crystal, case, functional, remark, harmonic O-H stretching frequency [cm^-1], oxygen–hydrogen bond length [angstrom], Bader charge on H [e]
interstitial hydrogen in amorphous InGaZnO4, "OH species in charge state -1, O–Zn bond length 1.94 Å, O–Ga bond length 1.94 Å, nonbonded H···O 1.67 Å to the next O", r²SCAN, a learned potential made the glass; this method's wavenumbers just missed their lab check, 3124, 0.994, 0.62